Simulation summary

Compound; Symmetry; Functional; VRH shear modulus G [GPa]; VRH-averaged elastic modulus E [GPa]; Elastic modulus C11 [GPa]; Elastic modulus C12 [GPa]; Elastic modulus C13 [GPa]; Elastic modulus C33 [GPa]
CdFe4P4S; #139; MACE-MPA-0 (machine-learned potential); 14.99; 40.70; 67.92; 8.61; 59.47; 168.6